Simulation summary

formula & space group & case & functional & result \\
\hline
3R-tantalum(IV) selenide & - & applied [1$\bar{1}$00]–[11$\bar{2}$0] shear of +3% & r2SCAN+D3(BJ) & density of states within about 0.2 eV of the Fermi level 0.758 states/eV per atom; mean Fermi velocity 2.753 10⁵ m/s; energy relative to the unstrained cell 3.663 meV/atom; shear stress 1.743 GPa \\
Hf4Cr & I4/m & - & PET-OMat-S (machine-learned potential) & lowest optical phonon at the zone centre (negative if imaginary) 35.49 cm⁻¹ \\
InAuNi & Imma, #74 & - & PBEsol & resistivity at 300 K 33.0 μΩ cm \\
TaTi3C4 & Pm-3m & - & r2SCAN & electron-phonon coupling constant λ 0.382; electrons' mean free path at 300 K 9.576 nm \\